Calculated properties

formula  case  theory  remark  activation energy of the vacancy hop relative to Zr's own (barrier difference less binding) [eV]
Nb_Zr substitutional defect in amorphous Zr41Si11N48  mean value over the sites sampled  RPBE on r2SCAN geometries  not checked against measurements; a learned potential made the glass; the electronic state varies in some hops; sites were chosen for an easy hop of the host's atom  0.01